First-principles data

Formula & Method & Remark & ΔE of dissociation at 0 K [eV] \\
\hline
formation of the MnCl(CO)2⁻ product ion from gas-phase MnCl(CO)3⁻ by CO loss & ωB97M-V//ωB97X-D3(BJ) & not checked against measurements; the double hybrid and the other functionals disagree; a ground state's spin is unsure; spin-contaminated & 0.89 \\
gas-phase dissociation AlCl2(OtBu)⁻ → AlCl2 + OtBu⁻ & ωB97M-V//ωB97X-D3(BJ) & not checked against measurements & 4.00 \\